Calculations on Au₂Sc₃Zn₃ (space group No. 189) with GGA-PBEsol yield a bulk modulus of 93 GPa.

With PET-OMat-S (machine-learned potential), we obtain for Ca₂Mg₆Sb₆Sr (space group No. 162) a bulk modulus of 40 GPa.